Formula; Case; Method; Remark; Result
phosphosilicate glass with one P to eight Si (modelled as Si32P4O74); reaction P=O + H2O → P(OH)-OH of one molecule with one P=O bond, at one 1.45 Å bond picked as typical, with the attacked P bonded to O at 1.45, O at 1.57, O at 1.57 and O at 1.58 Å, and the double bond's O to 1 P; r2SCAN+rVV10; "barely checked against measurements; the glass is a bond-switching model; probably about 0.2 eV too low, to judge by coupled cluster on molecules"; "energy of the activated complex relative to the free gas and the bare glass 1.09 eV; activation barrier ΔE‡ referenced to the molecule's most stable precursor state at the bond 1.58 eV"
bare platinum(111); "reaction Ru(tmm)(CO)3 → Ru(tmm)(CO)2* + CO* (Ru(tmm)(CO)3 = tricarbonyl(trimethylenemethane)ruthenium) at a full inhibitor layer of ethanol (bound by EtOH → C2H5O* + ½ H2; 4.2 per nm²), less one molecule per cell,, 1.67 nm² cell"; r2SCAN+rVV10; "not checked against measurements; the top may be a constrained point on the way into the layer"; "E_TS − E(separated reactants) 0.12 eV; change in transition-state energy due to the inhibitor (inhibited − uninhibited, most favorable site on each) 3.81 eV"
bare molybdenum(110); "reaction Hf(NMe2)4 → C8H23HfN4* + H* (by C-H scission; Hf(NMe2)4 = tetrakis(dimethylamido)hafnium) at a full inhibitor layer of butanal (bound by butanal → C4H7O* + ½ H2; 5.9 per nm²), 1.54 nm² cell"; r2SCAN+rVV10; "not checked against measurements; a higher saddle may lie on the way"; "E_TS − E(separated reactants) 2.41 eV; barrier height measured from the adsorbed state 3.02 eV; change in transition-state energy due to the inhibitor (inhibited − uninhibited, most favorable site on each) 5.66 eV"
bare ruthenium(0001); "reaction HfCl4 → HfCl3* + Cl* at a full inhibitor layer of butanethiol (bound by BuSH → C4H9S* + ½ H2; 5.7 per nm²), 1.57 nm² cell"; optB88-vdW//r2SCAN+rVV10; "not checked against measurements; the inhibitors move aside, over an unknown barrier; the top may be a constrained point on the way into the layer"; "E_TS − E(separated reactants) 1.77 eV; change in transition-state energy due to the inhibitor (inhibited − uninhibited, most favorable site on each) 4.02 eV"
bare cobalt(0001); "reaction MoO2Cl2 → MoO2Cl* + Cl* at a full inhibitor layer of (dimethylamino)trimethylsilane (bound by SiMe3(NMe2) → SiC5H14N* + ½ H2; 2.0 per nm²), 1.47 nm² cell"; r2SCAN+rVV10; "not checked against measurements; from a constrained structure, not a true saddle"; "E_TS − E(separated reactants) -2.77 eV; barrier height measured from the adsorbed state 0.01 eV"
amorphous Si3N4, surface groups: 4.3 NH2/nm² + 4.3 NH/nm²; "reaction [C2H2N3]* + HfCl4 → Cl* + [C2H2N3]HfCl3 at a full inhibitor layer of 1,2,4-triazole (bound by triazole + NH2* → C2H2N3* + NH3; 3.4 per nm²), less one molecule per cell,, 1.16 nm² cell"; ωB97M-V//r2SCAN+rVV10; "not checked against measurements; from a constrained structure, not a true saddle; its edge-sharing tetrahedra may be unusually reactive; one patch of a glass that a learned potential made; the slab has a lower form"; "E_TS − E(separated reactants) 0.02 eV; barrier height measured from the adsorbed state 2.26 eV"
amorphous SiO2 surface with an OH density of 4.1 nm⁻²; "reaction O-[C4H12NSi]* + Hf(MeCp)2Me2 → O-Hf(MeCp)2Me* + [C4H12NSi]Me (Hf(MeCp)2Me2 = dimethylbis(methylcyclopentadienyl)hafnium) at a full inhibitor layer of bis(dimethylamino)dimethylsilane (bound by SiMe2(NMe2)2 + H* → SiC4H12N* + C2H7N; 2.1 per nm²), less one molecule per cell,, 1.45 nm² cell"; ωB97M-V//r2SCAN+rVV10; "not checked against measurements; a higher saddle may lie on the way; from a constrained structure, not a true saddle; one patch of a glass that a learned potential made; the reference layer relaxed to a lower form; the slab has a lower form; the true top may be higher"; "E_TS − E(separated reactants) 1.83 eV; barrier height measured from the adsorbed state 2.88 eV"
bare copper(111); "reaction CoCp2 → Co(C5H5)* + C5H5* (CoCp2 = bis(cyclopentadienyl)cobalt) at a full inhibitor layer of aniline (bound by aniline → C6H6N* + ½ H2; 5.4 per nm²), 1.48 nm² cell"; optB88-vdW//r2SCAN+rVV10; "not checked against measurements; a surface atom is drawn up, over an unknown barrier; from a constrained structure, not a true saddle"; "E_TS − E(separated reactants) 3.03 eV; barrier height measured from the adsorbed state 3.80 eV; change in transition-state energy due to the inhibitor (inhibited − uninhibited, most favorable site on each) 2.41 eV"
bare tungsten(110); reaction Mo(C6H6)2 → Mo(C6H6)* + C6H6*, 1.13 nm² cell; r2SCAN+rVV10; "this method missed its lab check on barriers; a higher saddle may lie on the way; a structure isn't fully relaxed; crowded by its periodic images"; E_TS − E(separated reactants) -3.70 eV
hydroxylated monoclinic ZrO2(-111), with 4.5 bridging OH per nm²; "reaction O-H* + HfCl4 → O-HfCl3* + HCl at a full inhibitor layer of trimethoxy(propyl)silane (bound by Si(nPr)(OMe)3 + H* → SiC5H13O2* + CH4O; 2.3 per nm²), 1.33 nm² cell"; HSE06-D3(BJ)//r2SCAN+rVV10; "not checked against measurements; other bonds change too"; "E_TS − E(separated reactants) 0.65 eV; barrier height measured from the adsorbed state 1.21 eV; change in transition-state energy due to the inhibitor (inhibited − uninhibited, most favorable site on each) 3.45 eV; reaction energy with the products still adsorbed, referenced to the separated reactants 0.54 eV; ΔE_rxn (separated reactants → separated products) -0.12 eV"
OH-covered Cu2O(100) (5.6 bridging OH per nm²), a model for native Cu oxide; "reaction [C2H3O2]* + Ru(EtCp)2 → EtCp* + [C2H3O2]Ru(EtCp)* (Ru(EtCp)2 = bis(ethylcyclopentadienyl)ruthenium) at a full inhibitor layer of acetic acid (bound by AcOH + OH* → C2H3O2* + H2O; 5.6 per nm²), less one molecule per cell,, 1.43 nm² cell"; r2SCAN+rVV10; "not checked against measurements; from a constrained structure, not a true saddle; the constraint may raise the top"; "E_TS − E(separated reactants) 2.58 eV; barrier height measured from the adsorbed state 3.32 eV"
HfO2 in non-crystalline form; reaction Hf-O + H2 → Hf-H + H-O of one molecule with one Hf-O bond, at one 1.92 Å bond picked for a low transition state, with the attacked Hf bonded to 7 O, and the leaving O to 2 Hf at an angle of 113° to the bond; r2SCAN on r2SCAN+rVV10 geometries; "barely checked against measurements; a learned potential made the glass; other bonds change too; probably about 0.2 eV too low, to judge by coupled cluster on molecules; the search is unsure in glasses with a metal; the attacked bond doesn't fully break; a higher saddle may lie on the way"; "energy of the activated complex relative to the free gas and the bare glass 0.74 eV; activation barrier ΔE‡ referenced to the molecule's most stable precursor state at the bond 0.65 eV"